- hexagonal TiRh3 [P6_3/mmc]: HSE06 hybrid DFT (remark: doubtful: it includes the strain energy of another functional's geometry) E_form -0.77 eV atom⁻¹
- rhombohedral Ti3FeTe6 [R-3]: HISS electronic density of states near the Fermi level (within about 0.2 eV) 0.504 states/eV per atom
- Mn2RhN [P-6m2]: r2SCAN meta-GGA density 9.503 g/cm^3, mean nearest-neighbour distance 2.105 Å, cell length a 2.634 Å, length of lattice vector c 6.594 Å, ⟨d⟩ from the Rh site to its 12 NNs 2.605 Å
- Ga2SnGeO7 [Cm]: mBJ electron effective mass 0.38 mₑ
- CaScPd2As2 [P-3m1], on the lattice of CaLaPd2As2: DFT (PBEsol) mean nearest-neighbour distance 2.703 Å, ⟨d⟩ from the Sc site to its 12 NNs 3.048 Å
- tetragonal In2WO6 [I-42m]: r2SCAN meta-GGA density 7.221 g/cm^3, mean nearest-neighbour distance 1.965 Å, cell length a 3.979 Å, length of lattice vector c 14.80 Å, ⟨d⟩ from the W site to its 4 NNs 1.785 Å
- tetragonal Pb3Zn2S5 [I4/mmm]: HSE06 hybrid DFT average volume per atom 23.3 Å³ per atom
- monoclinic ordered Hf0.5Ti0.5Se2 [Cm]: HSE06+D3(BJ) (remark: doubtful: it includes the strain energy of another functional's geometry) E_form -1.38 eV atom⁻¹
- monoclinic PtTaF6 [C2/m], -2.4% equibiaxial strain in (100): r2SCAN+rVV10 electronic density of states near the Fermi level (within about 0.2 eV) 0.488 states/eV per atom
- Y2PdMn3In4 [P-4m2]: PET-OMat-S (machine-learned potential) E_form -0.09 eV atom⁻¹
- monoclinic WPtS3Se [Pm]: r2SCAN+rVV10 ⟨d⟩ from the W site to its 6 NNs 2.445 Å
- monoclinic Co3Pt2Cu [C2/m]: DFT (PBEsol) calculated energy gap 0.00 eV
- trigonal Hg3Mg5S7Se [P3m1]: MS2 (remark: doubtful: it includes the strain energy of another functional's geometry) E_form -1.03 eV atom⁻¹
- trigonal Sc3TiSn2N2 [P3m1], +1.6% equibiaxial strain in (0001): DFT (PBEsol) electronic density of states near the Fermi level (within about 0.2 eV) 0.409 states/eV per atom, E_strain 7.081 meV/atom, mean biaxial stress (tension positive) 4.333 GPa
- tetragonal In2AsB2P5 [I-4m2]: PET-OMat-S (machine-learned potential) (remark: doubtful: it relaxed to a cell whose proportions differ from the given one's by over 8%) average volume per atom 18.8 Å³ per atom
- orthorhombic Nb2RuIrO8 [Imm2]: MACE-MPA-0 (machine-learned potential) lowest q = 0 optical phonon frequency ν_opt (minus sign if imaginary) 86.12 cm^-1
- Ga5AlP4Sb2 [P3m1]: rSCAN calculated energy gap 0.00 eV
- trigonal Cs6OS2 [P-3m1], external pressure of 0.5 GPa: HSE06 hybrid DFT calculated direct gap Eg,dir 3.246 eV, median of the optical transition energies 7.257 eV
- rock-salt CdTe [Fm-3m]: HSE06 hybrid DFT electronic density of states near the Fermi level (within about 0.2 eV) 0.323 states/eV per atom, average Fermi velocity 5.199 10⁵ m/s
- PbHg3STe3 [Pmm2]: PET-OMAD-S (machine-learned potential) E_form -0.15 eV atom⁻¹
- orthorhombic MgZnHg2SeTe3 [Aem2]: DFT (PBEsol) E_form -0.43 eV atom⁻¹
- hexagonal CaMnPH [P6_3mc]: PBEsol+DMFT (remark: not the ground state) maximum dynamically screened moment of a d shell in the paramagnetic state 3.406 μ_B, max. d-shell μ_inst 3.578 μ_B
- MgHgCdS3 [P3m1]: PET-MAD-S 1.6+D3(BJ) (machine-learned potential) (remark: without LO-TO splitting) maximum zone-center phonon frequency (no LO-TO splitting) 388 cm^-1
- V3WSi2C6 [P3m1]: r2SCAN+rVV10 electronic density of states near the Fermi level (within about 0.4 eV) 0.471 states/eV per atom
- A15 Nb3Si, uniaxially strained by +1.6% along [001]: r2SCAN meta-GGA electronic density of states near the Fermi level (within about 0.2 eV) 1.182 states/eV per atom, uniaxial stress (tension positive) 2.603 GPa
- half-Heusler TiNiGe [F-43m], uniaxially strained by +0.8% along [111]: SCAN average volume per atom 14.6 Å³ per atom
- monoclinic Al2Ga2S5Se [C2]: DFT (PBEsol) lowest q = 0 optical phonon frequency ν_opt (minus sign if imaginary) 87.74 cm^-1
- stannite Cu2ZnSiS4 [I-42m], -1.6% biaxial strain in the (110) plane: r2SCAN meta-GGA energy at which optical absorption first reaches 10 per micrometre 3.065 eV, reflectivity at 589 nm 23.76 %, index of refraction at 589 nm 2.901, k at 589 nm 0.062, index of refraction at 193 nm 2.355, k at 193 nm 1.540
- monoclinic CuHgF5 [C2/m]: SCAN+rVV10 (remark: doubtful: it includes the strain energy of another functional's geometry) E_form -1.61 eV atom⁻¹
- hexagonal Y2TiPd6 [P6/mmm], using the Y2TiCu6 cell parameters: mBEEF electronic density of states near the Fermi level (within about 0.2 eV) 0.689 states/eV per atom, spin polarization P close to the Fermi level 9.95 %, maximum local spin moment 0.812 μ_B
- BaMn2NP [Cmcm], at 2.5 GPa: PBEsol+DMFT (remark: not the ground state) calculated energy gap 0.00 eV
- hexagonal RaO [P6_3/mmc]: MS0 (remark: doubtful) hole eff. mass (directional harmonic avg.) 1.093 mₑ